Simulation summary

compound	symmetry	theory	states at the Fermi level per eV per atom of its element (La 5d)	states at the Fermi level per eV per atom of its element (La 4f)	states at the Fermi level per eV per atom of its element (Al 3p)	states at the Fermi level per eV per atom of its element (Bi 6s)	states at the Fermi level per eV per atom of its element (Bi 6p)
La5Al2Bi	I4/mcm	DFT-r2SCAN	1.03	0.084	0.34	0.012	0.11